First-principles data

With r2SCAN + T-matrix and Boltzmann transport, we obtain for Al incorporated on the C sublattice (Al_{C}) in 4H-silicon carbide (4H polytype, hexagonal (h) C site, charge +3, 2 unpaired electrons, Al relaxed off the site, like an interstitial beside a vacancy, no free-carrier scattering, 1e20 defects/cm³) (remark: this method missed its lab check on dopants that give free carriers; the defect's scattering is probably a little low; leaves out scattering by the defect's spin or reorientation) an average phonon-defect relaxation rate 1/τ at 2 THz, force-constant change only of 1.2 ns⁻¹, an average phonon-defect relaxation rate 1/τ at 3 THz, force-constant change only of 8.2 ns⁻¹, an average phonon-defect relaxation rate 1/τ at 4 THz, force-constant change only of 49 ns⁻¹, an average phonon-defect relaxation rate 1/τ at 6 THz, force-constant change only of 360 ns⁻¹, an average phonon-defect relaxation rate 1/τ at 8 THz, force-constant change only of 180 ns⁻¹ and an average phonon-defect relaxation rate 1/τ at 12 THz, force-constant change only of 180 ns⁻¹.